DFT results

According to r2SCAN+rVV10, H2S adsorbed on α-cristobalite SiO2(101) with 4.9 single silanols per nm² (coverage 0.61 per nm², intact) has a shortest hydrogen bond (O-H···S, from the surface's H to the acceptor) of 2.38 Å and a largest change in S-H bond length on adsorption of 0.005 Å.